First-principles data

LDA gives Si$_{4}$GeCSn$_{2}$ (Pm, No. 6) (remark: doubtful: it includes the strain energy of another functional's geometry) a ΔE$_{mix}$ vs. P2/m Si$_{2}$GeSn and P2/m Si$_{2}$CSn of 76.87 meV/atom.